compound	symmetry	case	functional	result
Li₁₀N₃Br	P6̄m2	+2% equibiaxial strain in (0001)	PBEsol	strain-induced change in total energy 3.073 meV per atom; average in-plane stress (tensile positive) 2.223 GPa
SrCa₃Te₂S₂	Cmmm	+0.75% equibiaxial strain in (001)	PET-MAD-S 1.6 (machine-learned potential)	strain-induced change in total energy 1.002 meV per atom; average in-plane stress (tensile positive) 0.703 GPa
calcite CaCO₃	R3̄c	+1.5% equibiaxial strain in (101̄0)	PET-MAD-S 1.6 (machine-learned potential)	strain-induced change in total energy 2.193 meV per atom; average in-plane stress (tensile positive) 1.842 GPa
Si₃Ge₂Sn	I4̄m2	ε_[001] = +2.4%, uniaxial	PBEsol	strain-induced change in total energy 3.788 meV per atom; applied uniaxial stress (σ > 0 for tension) 2.293 GPa
rock-salt TiN	Fm-3m	+1% biaxial strain in the (111) plane	GFN1-xTB (tight binding)	strain-induced change in total energy 2.567 meV per atom; average in-plane stress (tensile positive) 3.776 GPa
Ga₂AlBP₄	R3m	-2.25% biaxial (112̄0) strain at constant perpendicular cell length	PET-OMat-S (machine-learned potential)	strain-induced change in total energy 14.08 meV per atom; average in-plane stress (tensile positive) -5.651 GPa
LiSr₂AgO₄	P4/mmm	ε_[001] = -1.5%, uniaxial	r2SCAN	strain-induced change in total energy 1.599 meV per atom; applied uniaxial stress (σ > 0 for tension) -2.484 GPa
Ga3Al2P3Sb2	Imm2	-2% biaxial strain in the (001) plane	PET-OMat-S (machine-learned potential)	strain-induced change in total energy 6.088 meV per atom; average in-plane stress (tensile positive) -2.102 GPa